DFT results

| Formula | Symmetry | System | Theory | Remark | Result |
|---|---|---|---|---|---|
| SnS-type SnSiSe2 monolayer, SiSe side up and SnSe side down | - | in a form that is relaxed from a start with the two planes slid opposite ways, and the metals close together between the chalcogens, on the polar form's lattice | DFT-PBEsol | not checked against measurements; the gap closes away from the polar form, so it's sensitive to the k-mesh | energy relative to the polar form -261.42 meV per 4-atom cell |
| AlSb | F-43m | Se on Sb's site | r2SCAN+rVV10 with HSE06 band edges | such peaks were too low in GaN; this method missed its lab check on levels | emission peak if radiative (hole capture at charge 0) 1.47 eV |